1. rock-salt MgS (Fm-3m), at 10 GPa: PBE lattice constant a 5.040 Å, density 2.925 g/cm³, mean distance to the nearest neighbour 2.520 Å, shortest distance from Mg to its first shell of neighbours 2.520 Å, longest distance from Mg to its first shell of neighbours 2.520 Å, change in volume -10.18 % [observed: MgS (cubic, Fm-3m) at ambient pressure: a = 5.2 Å (298 K), density = 2.68 g/cm³ (theoretical density)]
2. WGeSi (I4mm, #107): PBE lattice constant a 3.287 Å, lattice constant c 8.083 Å, density 10.82 g/cm³, mean distance to the nearest neighbour 2.649 Å, shortest distance from Ge to its first shell of neighbours 2.647 Å, longest distance from Ge to its first shell of neighbours 2.710 Å